DFT results

crystal & symmetry & system & method & remark & surface energy per unit area [J m-2] \\
\hline
Al2AsBi & I-42d & (110) surface, 10.6 Å film & HSE12+SOC & doubtful: it includes the strain energy of another functional's geometry & 0.60 \\
Ti$_{2}$TaRu$_{3}$ & Cmmm & (010) surface, 13.0 Å thick layer & WC & doubtful: it includes the strain energy of another functional's geometry & 2.56 \\
Ca$_{4}$Ag$_{2}$Ga & R-3m & (10-11) surface, 8.8 Å thick layer & r²SCAN & - & 0.68 \\
La$_{2}$Y$_{4}$Sn$_{3}$O$_{2}$ & I4/mmm & (101) surface, 13.7 Å thick layer & HISS & doubtful: it includes the strain energy of another functional's geometry & 0.99 \\
InAl$_{2}$P$_{2}$Sb & P3m1 & (11-20) surface, 8.1 Å thick layer & LDA & doubtful: it includes the strain energy of another functional's geometry & 0.59 \\
CsO & Cmce & (110) surface, 8.0 Å thick layer & r²SCAN & - & 0.25 \\
HfTi$_{2}$MoN$_{4}$ & P-3m1 & (11-20) surface, 4.4 Å thick layer & PET-OMAD-S (machine-learned potential) & - & 2.48 \\
FePt$_{2}$Ni$_{8}$ & C2/m & (100) surface, 6.2 Å thick layer & MACE-MPA-0 (machine-learned potential) & - & 2.23 \\
ZnSiO3 & Pnma & (100) surface, 9.8 Å film & PBEsol+D3(BJ) & doubtful: it includes the strain energy of another functional's geometry & 1.70 \\
Sr$_{3}$Au$_{4}$Al$_{2}$ & C2/m & (010) surface, 4.6 Å thick layer & r²SCAN & - & 0.84 \\
PdNiSn4 & P21/c & (010) surface, 7.0 Å film & r²SCAN & doubtful: the cells may differ in a second way, such as a distortion that only some of them made, so their differences needn't come from the stated change & 0.63 \\
NiCu$_{5}$ & Amm2 & (010) surface, 5.0 Å thick layer & r²SCAN & - & 1.96 \\